| Formula | Symmetry | Case | Functional | Remark | Result |
|---|---|---|---|---|---|
| Ti$_{4}$Ta$_{3}$Hg$_{2}$B$_{12}$ | R$\bar{3}$m | (0001) surface | the study of adsorption in HSE06+D4 (starting from r²SCAN's structures) | - | adsorption energy of O by HSE06+D4 2.42 eV |
| BaCdSe$_{2}$ | Pnma | (001) surface | the study of adsorption in HSE06+D4 (starting from r²SCAN's structures) | - | adsorption energy of O by HSE06+D4 1.90 eV; adsorption energy of S by HSE06+D4 0.52 eV; adsorption energy of O less that of S by HSE06+D4 1.38 eV |
| Ba$_{2}$AuBi | Fm$\bar{3}$m | (111) surface | the study of adsorption in HSE06+D4 (starting from r²SCAN+rVV10's structures) | - | adsorption energy of O by HSE06+D4 0.41 eV; adsorption energy of S by HSE06+D4 -1.80 eV; adsorption energy of O less that of S by HSE06+D4 2.21 eV |
| ordered In$_{0.75}$Ga$_{0.25}$Sb | P$\bar{4}$3m | (100) surface | the study of adsorption in HSE06+D4 (starting from r²SCAN+rVV10's structures) | - | adsorption energy of O by HSE06+D4 0.99 eV; adsorption energy of S by HSE06+D4 -0.24 eV; adsorption energy of O less that of S by HSE06+D4 1.24 eV |
| Mg$_{3}$ZnSb$_{2}$N$_{6}$ | P2$_{1}$ | (001) surface | the study of adsorption in HSE06+D4 (starting from r²SCAN+rVV10's structures) | - | adsorption energy of O by HSE06+D4 2.17 eV; adsorption energy of S by HSE06+D4 -0.23 eV; adsorption energy of O less that of S by HSE06+D4 2.40 eV |
| YHfPt$_{6}$ | R$\bar{3}$m | (0001) surface | the study of adsorption in HSE06+D4 (starting from r²SCAN's structures) | - | adsorption energy of O by HSE06+D4 0.60 eV |
| silver bismuth diselenide (AgBiSe$_{2}$) | Fd$\bar{3}$m | (100) surface | the study of adsorption in HSE06+D4 (starting from r²SCAN's structures) | - | adsorption energy of O by HSE06+D4 2.06 eV; adsorption energy of S by HSE06+D4 0.53 eV; adsorption energy of O less that of S by HSE06+D4 1.53 eV |
| ZnAl$_{4}$ | R$\bar{3}$m | (0001) surface | the study of adsorption in HSE06+D4 (starting from r²SCAN's structures) | - | adsorption energy of O by HSE06+D4 0.26 eV |
| chalcopyrite silver gallium diselenide | - | (110) surface | the study of adsorption in HSE06+D4 (starting from r²SCAN+rVV10's structures) | - | adsorption energy of O by HSE06+D4 2.02 eV; adsorption energy of S by HSE06+D4 0.60 eV; adsorption energy of O less that of S by HSE06+D4 1.42 eV |
| Sr$_{3}$AlN$_{3}$ | P2$_{1}$/c | (11$\bar{1}$) surface | the study of adsorption in HSE06+D4 (starting from r²SCAN+rVV10's structures) | - | adsorption energy of O by HSE06+D4 -0.06 eV; adsorption energy of S by HSE06+D4 -2.73 eV; adsorption energy of O less that of S by HSE06+D4 2.67 eV |
| AlSi$_{2}$C$_{2}$N | Pmn2$_{1}$ | (010) surface | the study of adsorption in HSE06+D4 (starting from r²SCAN's structures) | - | adsorption energy of O by HSE06+D4 1.80 eV; adsorption energy of S by HSE06+D4 -0.56 eV; adsorption energy of O less that of S by HSE06+D4 2.35 eV |
| Ta16CuGe4C8Se8 | R3m | (0001) surface | the study of adsorption in HSE06+D4 (starting from r²SCAN's structures) | on one of two sides that nearly tie | adsorption energy of O by HSE06+D4 2.80 eV |
| YHfAu$_{6}$ | P2$_{1}$/m | (120) surface | the study of adsorption in HSE06+D4 (starting from r²SCAN's structures) | - | adsorption energy of O by HSE06+D4 -0.89 eV |
| Ti$_{2}$Ta$_{5}$Mo$_{2}$Hg$_{2}$B$_{16}$ | R$\bar{3}$m | (0001) surface | the study of adsorption in HSE06+D4 (starting from r²SCAN's structures) | - | adsorption energy of O by HSE06+D4 2.41 eV |
| copper(I) chromite (CuCrO$_{2}$) | R$\bar{3}$m | (01$\bar{1}$2) surface | the study of adsorption in HSE06+D4 (starting from r²SCAN's structures) | - | adsorption energy of O by HSE06+D4 2.22 eV; adsorption energy of CO by HSE06+D4 -0.68 eV; adsorption energy of O less that of CO by HSE06+D4 2.90 eV |
| Ba3AlAs3 | Cmce | (001) surface | the study of adsorption in HSE06+D4 (starting from r²SCAN+rVV10's structures) | - | adsorption energy of O by HSE06+D4 0.17 eV |
| MgHf$_{6}$N$_{3}$S$_{6}$ | P$\bar{3}$1m | (0001) surface | the study of adsorption in HSE06+D4 (starting from r²SCAN's structures) | - | adsorption energy of O by HSE06+D4 1.54 eV |
| BaSiAs$_{2}$ | I$\bar{4}$2d | (110) surface | the study of adsorption in HSE06+D4 (starting from r²SCAN's structures) | - | adsorption energy of O by HSE06+D4 -1.22 eV; adsorption energy of S by HSE06+D4 -1.30 eV; adsorption energy of O less that of S by HSE06+D4 0.08 eV |
| YHf$_{2}$Au$_{7}$ | P4/nmm | (001) surface | the study of adsorption in HSE06+D4 (starting from r²SCAN's structures) | - | adsorption energy of O by HSE06+D4 2.83 eV |
| AgBiS2 | C2/c | (-113) surface | the study of adsorption in HSE06+D4 (starting from r²SCAN+rVV10's structures) | - | adsorption energy of O by HSE06+D4 1.87 eV; adsorption energy of S by HSE06+D4 0.54 eV; adsorption energy of O less that of S by HSE06+D4 1.32 eV |
| ScTa4C4 | I4/m | (001) surface | the study of adsorption in HSE06+D4 (starting from r²SCAN's structures) | - | adsorption energy of O by HSE06+D4 -2.03 eV |
| CuAsSe | Pbcn | (100) surface | the study of adsorption in HSE06+D4 (starting from r²SCAN's structures) | - | adsorption energy of O by HSE06+D4 1.23 eV; adsorption energy of S by HSE06+D4 0.50 eV; adsorption energy of O less that of S by HSE06+D4 0.73 eV |
| ordered In$_{0.875}$Al$_{0.125}$P | F$\bar{4}$3m | (110) surface | the study of adsorption in HSE06+D4 (starting from r²SCAN+rVV10's structures) | - | adsorption energy of O by HSE06+D4 0.04 eV; adsorption energy of S by HSE06+D4 -0.17 eV; adsorption energy of O less that of S by HSE06+D4 0.21 eV |
| Ni3CoTe8 | Pmma | (011) surface | the study of adsorption in HSE06+D4 (starting from r²SCAN's structures) | - | adsorption energy of O by HSE06+D4 1.49 eV |
| LaGa6 | P4/nbm | (201) surface | the study of adsorption in HSE06+D4 (starting from r²SCAN's structures) | - | adsorption energy of O by HSE06+D4 -0.64 eV |
| Mg$_{2}$SnSiAs$_{4}$ | I$\bar{4}$ | (100) surface | the study of adsorption in HSE06+D4 (starting from r²SCAN+rVV10's structures) | - | adsorption energy of O by HSE06+D4 -0.63 eV; adsorption energy of S by HSE06+D4 -1.55 eV; adsorption energy of O less that of S by HSE06+D4 0.92 eV |
| YSn$_{2}$Ge | Cmcm | (041) surface | the study of adsorption in HSE06+D4 (starting from r²SCAN's structures) | - | adsorption energy of O by HSE06+D4 -0.98 eV |
| V16Cd8C11 | R-3m | (0001) surface | the study of adsorption in HSE06+D4 (starting from r²SCAN's structures) | - | adsorption energy of O by HSE06+D4 1.73 eV |
| YAu$_{3}$ | Pmmn | (201) surface | the study of adsorption in HSE06+D4 (starting from r²SCAN's structures) | - | adsorption energy of O by HSE06+D4 0.62 eV |
| Y$_{2}$Hf$_{2}$N$_{3}$ | C2/m | (31$\bar{1}$) surface | the study of adsorption in HSE06+D4 (starting from r²SCAN's structures) | - | adsorption energy of O by HSE06+D4 -2.90 eV |